BaPd3Cu2 (space group P6/mmm) by r2SCAN -> modulus of elasticity in shear 45 GPa, elastic modulus 119 GPa
Ta2HgC (space group P-3m1) by PBEsol -> modulus of elasticity in shear 88 GPa, elastic modulus 230 GPa